DFT results

Crystal	Symmetry	Functional	Result
ScAsSe	I4/mmm, no. 139	r²SCAN	mean Sc Bader volume 10.9 Å^3; mean As Bader volume 21.7 Å^3; mean Se Bader volume 26.5 Å^3
Sc3Mg3PdGe2	P-62m	r²SCAN	mean Sc Bader volume 12.9 Å^3; mean Mg Bader volume 6.5 Å^3; mean Pd Bader volume 43.5 Å^3; mean Ge Bader volume 35.6 Å^3
MgPdPt₂B	P4/mmm, no. 123	r²SCAN	mean Mg Bader volume 5.9 Å^3; mean Pd Bader volume 18.4 Å^3; mean Pt Bader volume 21.4 Å^3; mean B Bader volume 5.6 Å^3
hexagonal alpha-Al₂S₃	-	r²SCAN	mean Al Bader volume 5.1 Å^3; mean S Bader volume 32.2 Å^3
Ca2Ir2ZnGa3	Cm	r²SCAN	mean Ca Bader volume 13.8 Å^3; mean Ir Bader volume 26.2 Å^3; mean Zn Bader volume 18.0 Å^3; mean Ga Bader volume 18.7 Å^3
TiO	P1, no. 1	r2SCAN+U	mean Ti Bader volume 10.2 Å^3; mean O Bader volume 11.2 Å^3
C16H48Si8	P-1	r2SCAN+rVV10	mean Si Bader volume 13.6 Å^3; mean C Bader volume 14.5 Å^3; mean H Bader volume 7.3 Å^3
wurtzite InSb	-	r2SCAN+rVV10	mean In Bader volume 27.5 Å^3; mean Sb Bader volume 41.8 Å^3
Ba₃Y₃MgSe₈	R-3m, no. 166	r2SCAN+rVV10	mean Ba Bader volume 27.9 Å^3; mean Y Bader volume 15.6 Å^3; mean Mg Bader volume 6.6 Å^3; mean Se Bader volume 38.4 Å^3
Cs₂Mg(SO₄)₂·6H₂O	P2₁/c, no. 14	r²SCAN	mean Cs Bader volume 36.6 Å^3; mean Mg Bader volume 4.7 Å^3; mean H Bader volume 1.7 Å^3; mean S Bader volume 3.6 Å^3; mean O Bader volume 18.0 Å^3
thiourea phase I (CH₄N₂S)	-	r2SCAN+rVV10	mean C Bader volume 6.8 Å^3; mean H Bader volume 3.1 Å^3; mean N Bader volume 16.9 Å^3; mean S Bader volume 30.6 Å^3
Cs₂Ti₂O₅	C2/m, no. 12	r²SCAN	mean Cs Bader volume 32.7 Å^3; mean Ti Bader volume 7.8 Å^3; mean O Bader volume 16.1 Å^3
FrRaP	Pnma	r2SCAN+rVV10	mean Fr Bader volume 43.6 Å^3; mean Ra Bader volume 34.5 Å^3; mean P Bader volume 45.3 Å^3
BaSrAgGe₃	Fmmm, no. 69	r²SCAN	mean Ba Bader volume 27.4 Å^3; mean Sr Bader volume 21.2 Å^3; mean Ag Bader volume 27.2 Å^3; mean Ge Bader volume 28.3 Å^3
La₆Bi₃Sb₂Se	C2/m, no. 12	r2SCAN+rVV10	mean La Bader volume 24.7 Å^3; mean Bi Bader volume 46.1 Å^3; mean Sb Bader volume 44.7 Å^3; mean Se Bader volume 37.3 Å^3
Sc₂ZnIn₅	Amm2, no. 38	r²SCAN	mean Sc Bader volume 13.1 Å^3; mean Zn Bader volume 20.4 Å^3; mean In Bader volume 25.3 Å^3